r2SCAN gives an O atom (bonded to 2 In, 1 Ga and 1 Zn; 3.26 Å from the defect) at an O vacancy with one H 2.2 Å away (charge -1; as H on metal; the missing O was bonded to 1 In, 1 Ga and 1 Zn; the metals nearest to the vacant site are In at 1.6 Å, Ga at 1.7 Å, Zn at 2.5 Å, Zn at 2.7 Å and Ga at 3.7 Å) in amorphous InGaZnO4 (remark: not checked against measurements; a learned potential made the glass; metals trap two of the electrons, and in HSE06 such forms are almost never as stable as charge +1; without the cell's charged background, about 0.2 eV higher per unit of positive charge; with the core hole its sign may differ) an initial-state chemical shift of the O 1s binding energy from its mean in the defect-free film of 0.12 eV and an initial-state O 1s core-level shift (CLS) from the same atom's binding energy in the pristine structure of -0.13 eV.
r²SCAN ΔSCF on r²SCAN+rVV10 geometries predicts that a C atom (in C5H5; bonded to H and 2 C; C-C 1.42 Å) of the adsorbed product of the step MgCp2 → Mg(C5H5)* + C5H5* on bare Si(100) p(2×2) surface with tilted dimers (θ = 0.85 nm⁻²) (remark: its lab check passed, but had no case like this; the product may have lower forms; less sure, as electrons probably drifted into a level that the hole pulls down) has an EB(C 1s) (adsorbate-free surface E_vac = 0, calibrated to one experimental line) of 289.37 eV.
ωB97M-V//ωB97X-D3(BJ) predicts that the association complex formed by TaHF4 and AlH3 in the gas phase before they exchange ligands to yield TaH2F3 and AlH2F (spin multiplicity 1) (remark: not checked against measurements) has an enthalpy change from the free reactants at 298 K of -103.6 kJ mol⁻¹.
HSE06 ΔSCF on r²SCAN geometries gives an O atom (of a hydroxyl; neighbours Zn at 2.02 Å (which has 4 O), Zn at 2.10 Å (4 O), Zn at 2.10 Å (4 O); H at 0.968 Å; 0.97 Å from the defect) at an O vacancy holding two H (charge +2; as one H on metal and a hydroxyl; the missing O was bonded to 1 Ga and 3 Zn; nearest metals Ga at 1.8 Å, Zn at 1.9 Å, Zn at 2.5 Å, Ga at 3.2 Å and Zn at 3.2 Å) in amorphous Ga-Zn-O with Ga:Zn = 1:5 (remark: a learned potential made the glass; without the cell's charged background, about 0.2 eV higher per unit of positive charge) an O 1s binding energy relative to the average for oxygen in the defect-free film of 2.19 eV.